Task: estimate the r²SCAN on r²SCAN+rVV10 geometries result for a Cl atom (in ClGa; bonded to Ga) of reacted GaCl3 (split into ClGa (on Ru) and 2 × Cl (on Ru)) on Ru(0001), with a quarter layer of O in hcp hollows (2×2) (coverage 0.99 per nm²) (remark: other products may be lower).
Answer: Q_Bader of Cl (ground state) -0.53 e, Bader charge of Cl with the core hole (hole charge included) 0.06 e and screening electrons gained by the adsorbate with the core hole (Bader count, which overstates charge transfer) 0.75